Simulation summary

- Ti5Cu (space group P4/mmm): r²SCAN 300 K lattice-scattering resistivity in the basal plane 68.25 uOhm cm, ρph(300 K) along c 79.56 uOhm cm, λ 0.791, electronic MFP λe (T = 300 K) 1.986 nm
- ordered Ga2S2Te0.5Se0.5 (space group Imm2): mTASK (remark: doubtful) harmonic mean of the directional hole effective masses 2.765 m0
- ordered Hg0.8Cd0.2Se0.4Te0.6 (space group Imm2): LDA formation enthalpy -0.21 eV/atom
- Zr2As2O (space group C2/m): r²SCAN mean density of states in a window of roughly ±0.2 eV centred on EF 0.159 states/eV per atom
- ordered RbI0.5Cl0.5 (space group Amm2): optB88-vdW (remark: doubtful: it includes the strain energy of another functional's geometry) enthalpy of mixing ΔH_mix from the P63/mmc end members RbI and RbCl 25.32 meV/atom
- ordered GeS0.25Te0.75 (space group C2/m): HSE06 computed direct band gap 0.633 eV
- Pb4Cd2S3Se3 (space group C2/m): r2SCAN-L (remark: doubtful: it includes the strain energy of another functional's geometry) formation enthalpy -0.67 eV/atom
- Y2AsN (space group P4/mmm), at 5 gigapascals: MACE-MPA-0 (machine-learned potential) volume 19.2 Å^3/atom
- perovskite RbCaH3: QSGW computed direct band gap 7.035 eV
- Ca3SiO (space group Imma), +2% biaxial strain in the (001) plane: optPBE-vdW (remark: without LO-TO splitting) highest optical phonon frequency at Γ 370 1/cm
- NbWMoC3 (space group Cm): PET-OMAD-S (machine-learned potential) lowest optical phonon frequency at Γ (imaginary shown as negative) 192.4 1/cm
- ordered RbCaP0.5As0.5 (space group P4mm): PBEsol orientationally averaged refractive index in the long-wavelength limit 2.411
- Zr3C (space group Immm): MS1 mean density of states in a window of roughly ±0.2 eV centred on EF 0.845 states/eV per atom, mean Fermi velocity ⟨vF⟩ 2.885 10⁵ m/s
- Na2CuPS4 (space group I-4), fixed Ag2CuPS4 cell: HSE06 computed direct band gap 3.734 eV
- MgCdHgTe3 (space group P3m1): PBEsol lowest optical phonon frequency at Γ (imaginary shown as negative) 20.95 1/cm, orientation-averaged phonon thermal conductivity at 300 K 1.940 W m-1 K-1, basal-plane (⊥ c) lattice thermal conductivity at T = 300 K 2.186 W m-1 K-1, lattice contribution to the c-axis thermal conductivity at 300 K 1.446 W m-1 K-1, average κL at 300 K (isotopically pure) 1.958 W m-1 K-1
- Sr2Mn2OTe2F2 (space group I4/mmm): HSE06 (remark: without LO-TO splitting) highest optical phonon frequency at Γ 361 1/cm
- ordered K0.5Na0.5ZnSb (space group P-3m1): SOGGA harmonic mean of the directional hole effective masses 0.114 m0, Hill-averaged shear modulus GH 20.47 GPa, VRH Young's modulus 49.23 GPa, C11 102.3 GPa, C12 31.32 GPa
- WSn3S6Te2 (space group P3m1): optB86b-vdW mean density of states in a window of roughly ±0.4 eV centred on EF 0.225 states/eV per atom
- Ba4O3F (space group Pm-3m): r²SCAN formation enthalpy -2.77 eV/atom
- Pb3Sn2SeTe4 (space group I4mm), at 1.5 gigapascals: PBEsol lowest optical phonon frequency at Γ (imaginary shown as negative) 13.33 1/cm
- Sc2ZrN3 (space group P-3m1): HISS computed energy gap 0.00 eV
- PtHg5 (space group Cmmm): HSE06 (remark: doubtful: it relaxed to a cell whose proportions differ from the given one's by over 8%) volume 20.9 Å^3/atom
- MgCdTe2 (space group P-4m2): r²SCAN density 4.721 g/cm³, mean NN distance 2.807 Å, lattice parameter along the a axis 4.611 Å, c-axis length 6.482 Å, average distance from the Te site to its 4 nearest neighbors 2.818 Å
- AuBO2 (space group Cc), fixed AgBO2 cell: r²SCAN (remark: without LO-TO splitting) highest optical phonon frequency at Γ 1354 1/cm